Compound  Space group  Functional  Ratio of the second-greatest to the greatest of the three principal plasma energies  Share of sunlight that a flat surface absorbs [%]  Transmittance of daylight through a film 10 nm thick [%]  Plasmonic quality −ε1/ε2 at 633 nm  Reflectance at 633 nm [%]  Contrast of the reflectance between polarisations at 633 nm [points]
calcium rhodium silicide Ca2Rh3Si  R-3m  r2SCAN  0.74  40  21  0.10  59  3